We ran r2SCAN+rVV10 on a slab model of the monoclinic ZrO2 (011) surface (P21/c, free-standing, 16 cation layers) (no adsorbates) (remark: this method missed its lab check) and found that its cation layer 1–2 spacing change vs. bulk (layer 1 at surface, avg. of both sides) is -17.0 %, its cation layer 2–3 spacing change vs. bulk (layer 1 at surface, avg. of both sides) is 5.8 %, its cation layer 3–4 spacing change vs. bulk (layer 1 at surface, avg. of both sides) is -2.7 %, its cation layer 4–5 spacing change vs. bulk (layer 1 at surface, avg. of both sides) is 0.9 %, its cation layer 5–6 spacing change vs. bulk (layer 1 at surface, avg. of both sides) is -0.6 % and its cation layer 6–7 spacing change vs. bulk (layer 1 at surface, avg. of both sides) is 0.2 %. We ran r2SCAN+rVV10 on a slab model of the orthorhombic Pca21 Hf0.5Zr0.5O2 (001) surface (free-standing, 8 cation layers) (alternating hafnium and zirconium planes, polar c axis, 2 H2O taken up for every 26 Å² of each face, faces designated by the polarization as cut) (remark: not checked against measurements; the film left that phase as it relaxed, and what it became depends on the search) and found that its Δd_1,2/d_bulk (cation layers counted from the positive-polarization face) is 9.5 %, its Δd_2,3/d_bulk (cation layers counted from the positive-polarization face) is -7.4 %, its Δd_3,4/d_bulk (cation layers counted from the positive-polarization face) is 11.4 %, its Δd_4,5/d_bulk (cation layers counted from the positive-polarization face) is -8.1 %, its Δd_5,6/d_bulk (cation layers counted from the positive-polarization face) is 11.4 % and its Δd_6,7/d_bulk (cation layers counted from the positive-polarization face) is -7.4 %. When a slab model of the orthorhombic Pca21 HfO2 (110) surface (free-standing, 8 cation layers) (polar axis ∥ c, double-sided NH3 adsorption at 1 per 36 Å² per face) is calculated with r2SCAN+rVV10 (remark: not checked against measurements), the cation layer 1–2 spacing change vs. bulk (layer 1 at surface, avg. of both sides) is -8.1 %, the cation layer 2–3 spacing change vs. bulk (layer 1 at surface, avg. of both sides) is 3.5 %, the cation layer 3–4 spacing change vs. bulk (layer 1 at surface, avg. of both sides) is -2.2 % and the cation layer 4–5 spacing change vs. bulk (layer 1 at surface, avg. of both sides) is 1.1 %.